Ti2MoAl (P4/mmm, No. 123) / hybrid DFT (HSE06) / wavenumber of the lowest-lying optical phonon at the Brillouin zone centre (negative if imaginary) 163.5 cm⁻¹